TASK gives the RbBrF6(11-20) surface [R-3m, rhombohedral] (3.9 Å film) a computed electronic band gap of 4.66 eV.
hybrid DFT (HSE06) gives the La4YSn3(101) surface [I4/mcm, tetragonal] (11.1 Å film) (remark: doubtful: it includes the strain energy of another functional's geometry) an E_surf of 0.89 J m⁻².
DFT (r2SCAN) gives the (11-20) surface of Sn3Ge4C [P3m1] (6.1 Å film) an average nearest-neighbor distance ⟨d_NN⟩ of 2.333 angstrom, a geometric slab thickness excluding atomic radii of 5.140 angstrom and a shortest nearest-neighbor distance of 1.444 angstrom.
DFT (PBEsol) gives cadmium at the zinc position in Ba3Mg2Zn [P4/mmm, tetragonal] (1 in 4) a density of states within about 0.4 eV of the Fermi energy of 0.913 states/eV per atom.